{"compound": "BAs, doped with 10^19.25 cm⁻³ Be, grown at 900 °C with anion share 1", "method": "VASP (PBEsol with hybrid band edges)", "log10 hole carrier concentration (cm-3)": 19.25, "acceptor binding energy [eV]": 0.0474, "dopant supersaturation [eV]": 0.0137}
{"compound": "knock-on displacement of silicon in silicon at a strain of +2%", "method": "Our DFT code (PBE, frozen lattice)", "atomic displacement threshold energy (Ed) [eV]": 8.08, "barrier for return to the original site [eV]": 0.323}
{"compound": "Ag3PS4", "space_group": "Pmn21", "method": "r²SCAN", "net magnetization [μ_B/atom]": 0.00}
{"compound": "WSe2 (dopant: Ta, doping density: 10^19.3/cm³, growth: 650 °C at anion share 0.6)", "method": "HSE06 with charged-cell correction", "acceptor binding energy [eV]": 0.151}